At the RPA+rSE@PBEsol//r2SCAN+rVV10 level, H2O on α-quartz SiO2(0001) with 9.7 F per nm² (molecular adsorbate, areal density 0.70 nm⁻²) (remark: not checked against measurements) shows an adsorption energy E_ads (negative = exothermic) of -0.31 eV.
At the RPA@PBEsol//r2SCAN+rVV10 level, SiMe3(NMe2) adsorbed on Mo(110), with half a layer of O in threefold hollows (2×1) (molecular adsorbate, areal density 0.89 nm⁻²) (remark: not checked against measurements) shows an adsorption energy E_ads (negative = exothermic) of -0.66 eV.
According to HSE06-D3//r2SCAN+rVV10, NH3 adsorbate on non-crystalline Al2O3 with an areal density of 7.2 OH groups per nm² (molecular adsorbate, areal density 0.90 nm⁻²) (remark: not checked against measurements; one small patch, and a learned potential made the glass; the surface is metastable, as it has a lower form) has an adsorption energy E_ads (negative = exothermic) of -1.18 eV.
At the optB88-vdW//rev-vdW-DF2 level, adsorbed CO on tetragonal MoSi2(112) (Si termination, 7.3 O/nm² preadsorbed) (lateral cell area: 1.24 nm²) (remark: the same calculation in rev-vdW-DF2 missed its lab check on clean surfaces; the surface itself rearranges; the layer rearranges into a lower form than its reference; the layer has a lower arrangement that the search missed; may include a further rebuilding of the surface) shows an E_ads (negative if bound) of -0.91 eV and a ΔE_ads relative to the clean surface (positive = weaker adsorption) of -0.18 eV.
At the optB88-vdW//rev-vdW-DF2 level, adsorbed AlBr2I on Al/Sc-terminated Al3Sc(111) (remark: the same calculation in rev-vdW-DF2 missed its lab check; some starts fell apart, so it may be short-lived) shows an E_ads (negative if bound) of -2.29 eV and a formation energy relative to Al(s), HBr(g), HI(g) and H2(g) of -5.45 eV.
At the ωB97M-V//r2SCAN+rVV10 level, BH3 adsorbed on Si0.5Ge0.5(100)-(2×1), with one H on each dimer atom (coverage 0.82 per nm², intact) (remark: not checked against measurements; one random arrangement of the alloy; counts from the monomer, though the vapour can be largely dimers) shows an adsorption energy E_ads (negative = exothermic) of -0.71 eV.
At the RPA@PBEsol//r2SCAN+rVV10 level, adsorbed HfCl4 on clean anatase-TiO2(101) (molecular adsorbate, areal density 0.86 nm⁻²) (remark: not checked against measurements) shows an adsorption energy E_ads (negative = exothermic) of -2.30 eV.
At the RPA+rSE@PBEsol//r2SCAN+rVV10 level, pyridine adsorbed on Si(100)-(2×1), with one H on each dimer atom (molecular adsorbate, areal density 0.85 nm⁻²) (remark: not checked against measurements) shows an adsorption energy E_ads (negative = exothermic) of -0.31 eV.
At the rev-vdW-DF2//r2SCAN+rVV10 level, RuCp2 adsorbed on bare monoclinic ZrO2(-111) (molecular adsorbate, areal density 0.75 nm⁻²) (remark: not checked against measurements) shows an adsorption energy E_ads (negative = exothermic) of -0.72 eV.
According to r2SCAN+rVV10, Ti(NMe2)4 adsorbed on a free monolayer of h-BN (molecular adsorbate, areal density 0.74 nm⁻²) (remark: not checked against measurements) has an adsorption energy E_ads (negative = exothermic) of -0.62 eV.
At the optB88-vdW//rev-vdW-DF2 level, H2 adsorbed on Al-terminated θ-CuAl2(001) precovered with 15.7 Al per nm² (1.46 nm² cell) (remark: the same calculation in rev-vdW-DF2 missed its lab check on clean surfaces; a stray imaginary mode, so a lower structure may lie near) shows an E_ads (negative if bound) of -0.07 eV and a ΔE_ads relative to the clean surface (positive = weaker adsorption) of -0.01 eV.
According to optB88-vdW//rev-vdW-DF2, AlF3 adsorbed on Al-terminated RuAl(100) (remark: the same calculation in rev-vdW-DF2 missed its lab check) has an E_ads (negative if bound) of -2.79 eV and a formation energy referenced to solid Al and gas-phase HF and H2 of -6.85 eV.
At the rev-vdW-DF2 level, CH3CH2CH3 on Ir(211) (remark: this method missed its lab check) shows an E_ads (negative if bound) of -0.53 eV and a formation energy relative to CH4(g) and H2(g) of 0.81 eV.
At the rev-vdW-DF2 level, IrCl(CO)3 adsorbed on Si-terminated IrSi(011) (axes b < a < c) (remark: this method missed its lab check; some starts fell apart, so it may be short-lived) shows an E_ads (negative if bound) of -2.97 eV and an E_form (ref. Ir(s), CH4(g), H2O(g), HCl(g), H2(g)) of 3.36 eV.
At the RPBE//rev-vdW-DF2 level, SiBr3N(CH3)2(ads) on TiSi(210) (Si-term., b < c < a) (remark: the same calculation in rev-vdW-DF2 missed its lab check) shows an E_ads (negative if bound) of 0.22 eV and a formation energy with gas-phase CH4, NH3, SiH4, HBr and H2 molecules as reference of 0.15 eV.
According to r2SCAN+rVV10, Hf(NEtMe)4 adsorbed on bare Co(0001) (molecular adsorbate, areal density 0.68 nm⁻²) (remark: this method missed its lab check) has an adsorption energy E_ads (negative = exothermic) of -2.55 eV.